## LaBi2FeO6 (No. 146)
PET-OMat-S (machine-learned potential) results
second-order elastic constant C11: 138.4 GPa
second-order elastic constant C12: 115.7 GPa
second-order elastic constant C13: 51.43 GPa
second-order elastic constant C33: 100.3 GPa
second-order elastic constant C44: 25.18 GPa